Computed values

compound, system, functional, remark, stable charge with the Fermi level at the VBM of GaN [e], stable charge with the Fermi level at the CBM of GaN [e]
"H_i near the SiO2/GaN interface, both polar faces of GaN", "4.8 Å into GaN from interface 2, N face (000-1) of GaN against SiO2, bonded to 1 N at charge +1 and to 3 Ga at charge -1", TASK, one site in one model; shallow levels aren't counted, 1, -1
an N vacancy near the interface of Si3N4 on the polar faces of GaN, "3.4 Å into the amorphous Si3N4 from interface 1, the Ga face, (0001), of GaN against Si3N4, at a site bonded to 3 Si", HISS, one site in one model; shallow levels aren't counted, 1, -1